Computed values

* trigonal MgBe2As2 in P-3m1, no. 164: PET-OMAD-S (machine-learned potential) C44 27.69 GPa, ν (Hill average) 0.281, longitudinal sound velocity vl (polycrystalline) 5.686 km s⁻¹, polycrystalline transverse sound velocity 3.140 km s⁻¹, Debye temperature from elastic constants 415.8 K